hexagonal La$_{2}$O$_{3}$, substitutional zirconium on the lanthanum site (ZrLa), spin state with total moment 0 μB for defect charge +1 and 1 μB for defect charge 0, metastable form of the defect at charge +1 by DD-r²SCAN (remark: from an extrapolated curve; such barriers missed their lab check, and real ones can be far lower) -> electron capture barrier E$_{b}$ (classical, CCD, initial charge state q = +1) 0.02 eV, non-radiative electron-capture barrier by Marcus theory, starting from charge state +1 0.03 eV
In-Zn-O in the amorphous phase (In:Zn at. ratio 1:1), Zn atom (bonded to 4 O; 2.59 Å from the defect) at interstitial H (charge -1; as H on metal; nearest metals In at 1.8 Å, Zn at 2.3 Å, Zn at 2.6 Å, Zn at 2.7 Å and In at 3.2 Å) by r2SCAN (remark: not checked against measurements; a learned potential made the glass; usually not the lowest form at this charge; without the cell's charged background, about 0.2 eV higher per unit of positive charge; with the core hole its sign may differ) -> initial-state Zn 1s core-level binding energy shift relative to the Zn average in the defect-free film 0.18 eV, initial-state Zn 1s core-level binding energy shift relative to the same atom in the defect-free structure 0.26 eV
monoclinic ZrO$_{2}$($\bar{1}$11) hydroxylated to 4.5 bridged OH groups/nm², surface Zr atom (bonded to 6 O, and to S of the adsorbate; 1.2 Å below the adsorbate-free surface's top heavy atom) beside reacted PhSH (split into C6H5S (on Zr) and H (on O)), adsorbed at an areal density of 0.75/nm² by r²SCAN on r²SCAN+rVV10 geometries (remark: other products may be lower) -> Bader atomic charge q(Zr) in the electronic ground state 2.62 e, Bader charge of Zr with the core hole (hole charge included) 2.60 e
amorphous InGaZnO4, O atom (neighbours Ga at 1.81 Å (which has 4 O), Ga at 1.81 Å (4 O), In at 2.46 Å (5 O); 2.62 Å from the defect) at interstitial H (charge -1; as H on metal; nearest metals In at 1.9 Å, In at 2.0 Å, Ga at 3.2 Å, Ga at 3.3 Å and Ga at 3.4 Å) by HSE06 on r²SCAN geometries (remark: such values missed their lab check; a learned potential made the glass; usually not the lowest form at this charge; includes a lasting rearrangement of the glass) -> ¹⁷O quadrupole coupling C_Q (eQV_zz/h) 5.40 MHz, asymmetry η$_{Q}$ of the quadrupole coupling tensor 0.09
gaseous IrHCl3⁻, singlet, anion of: trichlorohydridoiridium by ωB97X-D3(BJ) -> maximum bond angle θ(Cl-Ir-H) 96 degrees
the aqueous equilibrium [PdCl(H2O)3]⁺ + Cl⁻ ⇌ [PdCl2(H2O)2] + H2O by ωB97M-V/SMD//B3LYP-D4 with 12 explicit outer waters plus a DLPNO-CCSD(T) correction found without them (remark: the same calculation in ωB97M-V/SMD missed its lab check; the method's mean absolute error on like measurements is 2.3 log units) -> log₁₀ K$_{bind}$ (25 °C) 4.5
amorphous SiO$_{2}$ film surface with an areal OH density of 4.1/nm², reaction SiMe3(NHSiMe3) → hmds* + H* (by N-H scission, opening one of the surface's Si-O bonds; SiMe3(NHSiMe3) = hexamethyldisilazane), lateral cell area: 1.45 nm² by r²SCAN+rVV10 (remark: not checked against measurements; one patch of a glass that a learned potential made; the slab has a lower form) -> ΔE, separated reactants → adsorbed products -0.59 eV
La-doped antipolar orthorhombic Pbca Hf$_{0.5}$Zr$_{0.5}$O$_{2}$ with 6.25% La on the cation sites and 1.56% charge-compensating O vacancies on the O sites, epitaxially strained to the (111) plane of the polar phase at +3% biaxial strain, in its own lowest-energy orientation, single Hf$_{15}$Zr$_{15}$La$_{2}$O$_{63}$ SQS by PBEsol (remark: not checked against measurements) -> shortest axis of the pseudocubic unit cell 5.132 angstrom, intermediate edge length of the pseudocubic cell 5.138 angstrom, pseudocubic long-axis length 5.312 angstrom
amorphous InGaZnO_x (In/Ga/Zn molar ratio 1/2/1), O atom (bonded to 3 Ga at 1.83 to 1.95 Å), quenched structure 3, no defects by HSE06 on r²SCAN geometries (remark: such values missed their lab check; a learned potential made the glass) -> ¹⁷O quadrupole coupling C_Q (eQV_zz/h) 7.08 MHz
aluminum adatom on a free-standing trigonal-prismatic (2H) MoSe$_{2}$ monolayer by r²SCAN+rVV10 (remark: depends on the cell's size; such values missed their lab check) -> (+1/0) charge transition level above the VBM 1.17 eV, (+1/0) charge transition level below the CBM 0.40 eV, Fermi-level position of the +1/0 charge-state transition, with the vacuum level as zero -4.41 eV
missing O atom with F added, near the boundary of amorphous Al$_{2}$O$_{3}$ on amorphous InGaZn$_{4}$O$_{7}$, 0.1 Å deep in a-Al$_{2}$O$_{3}$, measured from interface 1 by HSE06 (remark: one site in one model; a nearby site is lower; a lower state of another sort isn't counted; a lower structure may be missing; not checked against measurements) -> F binding energy with E$_{F}$ at the valence band edge of a-InGaZn$_{4}$O$_{7}$ (free-atom reference, positive = bound) 3.24 eV, E$_{b}$(F) at E$_{F}$ = midgap of a-InGaZn$_{4}$O$_{7}$ (vs. free F atom, E$_{b}$ > 0 means bound) 4.48 eV, detachment energy of fluorine as a free atom when the Fermi level lies at the conduction band edge of amorphous InGaZn$_{4}$O$_{7}$ 5.71 eV
B substituting for Si at the Σ9 (221)[1-10] symmetric tilt grain boundary in fluorite CoSi2, one solute atom per 1.27 nm² by r2SCAN (remark: not checked against measurements) -> effect of solute on work of separation, per solute atom, Rice-Wang (positive = cohesion-enhancing, negative = embrittling), ground-state solute site on either fracture surface 0.16 eV, solute-induced change in work of separation, with the solute at its most stable site on either fracture surface 0.02 J/m^2, free-surface segregation energy ΔE$_{seg}$^FS in CoSi$_{2}$, relative to the solute on a substitutional bulk site, for the most stable site on either fracture surface (negative = segregation favored) -1.01 eV